DFT results

At the BEEF-vdW level, tetragonal BaZnTiSe4 (P4/nbm) (remark: doubtful: it includes the strain energy of another functional's geometry) shows a formation energy of -1.29 eV per atom.
At the EAM (force field) level, cubic Pt3Al (Pm-3m) shows a volume per atom of 15.0 Å3/atom.
According to HSE06, monoclinic Tl5F3Br2 (C2/m) has a theoretical Eg (direct) of 3.058 eV and a harmonic mean of the directional hole effective masses of 0.721 m₀.
At the MS-B86bl level, a (110) slab of tetragonal InSn2Se4 (I-42d) (10.4 Å slab) shows an E_vac − EF of 4.88 eV.
According to HISS, monoclinic Ru5Al6 (C2/m) has a DOS within ~0.4 eV of EF of 0.380 states/eV per atom.
According to r2SCAN, a (110) slab of tetragonal Nb2FePd (P4/mmm) (6.0 Å slab) has an E_vac − EF of 4.19 eV.
At the SevenNet-l3i5 (machine-learned potential) level, a V_Sn^0 center (site 2 of 2) in monoclinic SnGe5 (Cm) (36-atom supercell, Ge-rich conditions) shows a defect formation energy of 1.48 eV.
According to HISS, Au2SnBi (P-6m2) has a theoretical band gap of 0.00 eV.
According to HSE06, a (100) film of YPdBC (about 9 Å thick (on the ordered crystal's own axes), with Rh for the outermost Pd) has a DOS within ~0.2 eV of EF of 0.194 states/eV per atom.
According to r²SCAN+rVV10, CdMn2Br6 (C2/m) (remark: doubtful) has an electron band mass of 1.54 m₀.
At the HSE06 level, a neutral As vacancy in Nb4AlC2As (P-6m2) (32-atom cell) shows a DOS within ~0.4 eV of EF of 0.324 states/eV per atom.
According to mBEEF, monoclinic B5P2AsSb2 (C2) has a theoretical widest band gap in the vicinity of the Fermi level of 1.411 eV and a theoretical energy gap between occupied and unoccupied states of 1.411 eV.
According to r²SCAN+rVV10, a neutral B vacancy (site 2 of 3) in Ta3W3B4 (C2) (30-atom cell) has a DOS within ~0.4 eV of EF of 0.281 states/eV per atom.
At the MEAM (force field) level, a (010) slab of orthorhombic TiV3 (Cmcm) (8.6 Å slab) shows a surface formation energy of 2.58 J/m².
According to r²SCAN+rVV10, a (110) slab of tetragonal MnCoCdSi (P4mm) (7.8 Å slab) has a magnetic moment of 0.94 μB/atom.
According to HSE06, cubic ZrCoNiZn (F-43m) (remark: doubtful: it includes the strain energy of another functional's geometry) has a formation energy of -0.17 eV per atom.
According to SevenNet-l3i5 (machine-learned potential), Ag3AuSn4 (Cmce) has a bulk modulus B of 63 GPa.
At the PBEsol level, a Br_Cl^0 center in tetragonal Cs2TeCl4Br2 (I4/mmm) (supercell size: 36 atoms, reference: pure elements) shows a defect formation energy of 0.23 eV.
At the HSE06 level, a (101) slab of tetragonal TiW4 (I4/m) (8.6 Å slab) (remark: doubtful: it includes the strain energy of another functional's geometry) shows a surface formation energy of 3.76 J/m².
At the rVV10 level, a 2D slab of monoclinic InBiS (C2/m) (number of layers: 3) shows an electron band mass of 0.12 m₀.
At the r2SCAN level, the (100) surface of BaZn2AlGe (I4mm) (11.1 Å film) shows a surface formation energy of 0.82 J/m².
At the PBEsol level, As substituting for Te (site 2 of 2) in Ge4SeTe3 (Cm) (1 in 9) shows an energy of substitution of 0.39 eV.
At the rVV10 level, a 2D slab of orthorhombic MoSeTe (Pnnm) (number of layers: 2) shows an E_vac − E_VBM of 5.03 eV.
At the PBEsol level, trigonal CoAuAgSn2 (P3m1) (remark: without LO-TO splitting) shows a highest phonon wavenumber at q = 0 (without LO–TO splitting) of 203 cm^-1.
At the PBEsol level, a Pd_Cu center in stannite copper cadmium tin sulphide (substitution level 1/8) shows an energy of substitution of 0.83 eV.
According to HSE06, a (001) slab of orthorhombic diyttrium triselenide (Fddd) (18.1 Å slab) has a surface formation energy of 0.47 J/m².
According to LDA, an Ag_Se center in trigonal elemental selenium (5.56% Ag doping) has a theoretical energy gap between occupied and unoccupied states of 0.000 eV.
According to r2SCAN, hexagonal Pt3In (P6_3/mmc) has a length of lattice vector a of 5.703 Å, a c of 4.618 Å, a mass density of 17.88 g cm⁻³, a mean distance to the closest neighbouring atom of 2.815 Å and a closest atom–atom distance of 2.803 Å. Measurements on Pt3In (yixunite, Pm-3m) find a density of 18.33 g/cm³ (given as specific gravity).
At the BEEF-vdW level, orthorhombic Sr2ZnSbP (Ima2) (remark: doubtful: it includes the strain energy of another functional's geometry) shows an energy relative to the composition-weighted average of Sr2ZnSb2 and Sr2ZnP2 in their Ibam forms of 39.28 meV atom⁻¹.
According to PBEsol, a (001) slab of monoclinic BaCuBSe3 (C2/m) (14.1 Å slab) has a surface formation energy of 0.14 J/m².
At the r2SCAN level, perovskite YTiO3 (Pnma) shows a maximum atom-resolved spin moment of 0.713 Bohr magnetons. In the lab, YTiO3 (Pnma) shows an ordered moment of 0.77 μB (powder, for Ti, low temperature, neutron diffraction).
At the r2SCAN level, a (11-20) slab of rhombohedral ordered Mg0.25Hg0.5Zn0.25S (R3m) (8.0 Å slab) shows a surface formation energy of 0.36 J/m².